Task: estimate the HSE06 result for zinc in an interstitial position in cubic diamond (C) (at the global minimum of its migration energy profile) (remark: the same calculation in r2SCAN missed its lab check).
Answer: principal value of the isotropic elastic dipole tensor, P, for q = +2 and EF = E_VBM (positive = expansive) 46.5 eV

Task: estimate the r²SCAN result for germanium at the zinc position in zinc blende ZnS (ground-state structure at each charge state q) (remark: not checked against measurements).
Answer: one third of the trace of the isotropic elastic dipole tensor, Tr(P)/3, in the 0 charge state (positive if the defect expands the lattice) 7.0 eV

Task: estimate the DD-r²SCAN result for aluminum on a lattice site in diamond-cubic Ge (ground-state structure at each charge state q).
Answer: principal value of the isotropic elastic dipole tensor, P, for q = -1 and EF = E_VBM (positive = expansive) 1.2 eV

Q: What does r²SCAN give for Ti on In's site in zinc-blende InP (space group F-43m) (in its lowest form at each charge)?
A: The principal value of the isotropic elastic dipole tensor, P, for q = +1 and EF = E_VBM (positive = expansive) is -2.6 eV.

Task: estimate the DD-r²SCAN result for nickel in an interstitial position in 4H-SiC (space group P6₃mc, no. 186) (ground-state structure at each charge state q) (remark: not checked against measurements).
Answer: one third of the trace of the isotropic elastic dipole tensor, Tr(P)/3, in the 0 charge state (positive if the defect expands the lattice) 12.1 eV

Q: What does RPBE give for rhodium on a lattice site in Ta (space group Im3̄m, no. 229) (remark: the same calculation in PBEsol missed its lab check)?
A: The isotropic elastic dipole (positive for lattice expansion) is -6.2 eV.

Q: What does PBEsol give for a single vacancy in fcc Ni (remark: the same calculation in RPBE missed its lab check)?
A: The isotropic elastic dipole (positive for lattice expansion) is -5.4 eV.

Task: estimate the RPBE result for Sn on Al's site in B2 NiAl (space group Pm-3m) (remark: not checked against measurements).
Answer: isotropic elastic dipole (positive for lattice expansion) 7.5 eV

Q: What does r²SCAN give for silver at the ruthenium position in B2 RuAl (remark: not checked against measurements)?
A: The isotropic elastic dipole (positive for lattice expansion) is 5.0 eV.

Task: estimate the RPBE result for titanium on a lattice site in α-Al (remark: the same calculation in PBEsol missed its lab check).
Answer: isotropic elastic dipole (positive for lattice expansion) -0.3 eV

Task: estimate the r²SCAN result for palladium on a lattice site in body-centered cubic W (remark: the same calculation in PBEsol missed its lab check).
Answer: isotropic elastic dipole (positive for lattice expansion) -1.2 eV

Task: estimate the HSEsol result for lithium at the magnesium position in B1 MgO (ground-state structure at each charge state q) (remark: not checked against measurements).
Answer: principal value of the isotropic elastic dipole tensor, P, for q = -1 and EF = E_VBM (positive = expansive) 0.2 eV

Q: What does PBEsol give for yttrium at the tantalum position in rock salt TaC (remark: not checked against measurements)?
A: The isotropic elastic dipole (positive for lattice expansion) is 13.4 eV.

Task: estimate the RPBE result for ruthenium on a lattice site in 3C-Ag (remark: the same calculation in PBEsol missed its lab check).
Answer: isotropic elastic dipole (positive for lattice expansion) -2.9 eV

Q: What does HSE06 give for vanadium in an interstitial position in Si-I (ground-state structure at each charge state q)?
A: The principal value of the isotropic elastic dipole tensor, P, for q = +2 and EF = E_VBM (positive = expansive) is 5.2 eV.

Q: What does r²SCAN give for lithium on a lattice site in fcc Cu (remark: the same calculation in PBEsol missed its lab check)?
A: The isotropic elastic dipole (positive for lattice expansion) is 0.4 eV.

Task: estimate the HSE06 result for sodium in an interstitial position in fluorite CaF₂ (at the global minimum of its migration energy profile) (remark: not checked against measurements).
Answer: principal value of the isotropic elastic dipole tensor, P, for q = +1 and EF = E_VBM (positive = expansive) 4.7 eV

Q: What does HSE06 give for zirconium in an interstitial position in zinc blende Si₀.₅Ge₀.₅ (space group F4̄3m, no. 216) (ordered alloy, lowest-energy configuration along the migration path) (remark: not checked against measurements)?
A: The principal value of the isotropic elastic dipole tensor, P, for q = +1 and EF = E_VBM (positive = expansive) is 9.7 eV.

Task: estimate the RPBE result for Ga on Si's site in fluorite-type CoSi2 (space group Fm-3m) (remark: not checked against measurements).
Answer: isotropic elastic dipole (positive for lattice expansion) 4.2 eV

Q: What does PBEsol give for manganese at the titanium position in rock salt TiN (remark: not checked against measurements)?
A: The isotropic elastic dipole (positive for lattice expansion) is -0.6 eV.

Q: What does PBEsol give for tungsten at the titanium position in rock salt TiC (space group Fm3̄m, no. 225) (remark: not checked against measurements)?
A: The isotropic elastic dipole (positive for lattice expansion) is 0.2 eV.

Q: What does r²SCAN give for interstitial He in Mo (space group Im-3m) (in the lowest form on its migration path) (remark: the same calculation in PBEsol missed its lab check)?
A: The isotropic elastic dipole (positive for lattice expansion) is 10.5 eV.

Q: What does r²SCAN give for a vacancy of Ga in zinc-blende GaAs (space group F-43m) (in its lowest form at each charge)?
A: The principal value of the isotropic elastic dipole tensor, P, for q = -3 and EF = E_VBM (positive = expansive) is -6.0 eV.

Q: What does PBEsol give for platinum at the nickel position in NiSi₂ (space group Fm3̄m, no. 225) (remark: not checked against measurements)?
A: The isotropic elastic dipole (positive for lattice expansion) is 9.1 eV.

Q: What does r²SCAN give for scandium on a lattice site in fcc Au (remark: the same calculation in PBEsol missed its lab check)?
A: The isotropic elastic dipole (positive for lattice expansion) is 1.7 eV.

Task: estimate the HSE06 result for As on B's site in cubic BAs (space group F-43m) (in its lowest form at each charge) (remark: not checked against measurements).
Answer: principal value of the isotropic elastic dipole tensor, P, for q = +1 and EF = E_VBM (positive = expansive) 16.0 eV

Task: estimate the PBEsol result for silicon at the zirconium position in rock salt ZrN (remark: not checked against measurements).
Answer: isotropic elastic dipole (positive for lattice expansion) -9.9 eV

Q: What does r²SCAN give for tantalum on a lattice site in fcc Rh (remark: the same calculation in PBEsol missed its lab check)?
A: The isotropic elastic dipole (positive for lattice expansion) is 6.3 eV.

Q: What does RPBE give for zinc on a lattice site in body-centered cubic Nb (remark: the same calculation in PBEsol missed its lab check)?
A: The isotropic elastic dipole (positive for lattice expansion) is -3.1 eV.

Q: What does PBEsol give for a vacancy of Pt in Pt (space group Fm-3m) (remark: this method missed its lab check)?
A: The isotropic elastic dipole (positive for lattice expansion) is -11.9 eV.

Q: What does DD-r²SCAN give for a gallium vacancy in zinc blende GaP (space group F4̄3m, no. 216) (ground-state structure at each charge state q) (remark: not checked against measurements)?
A: The principal value of the isotropic elastic dipole tensor, P, for q = -3 and EF = E_VBM (positive = expansive) is -6.2 eV.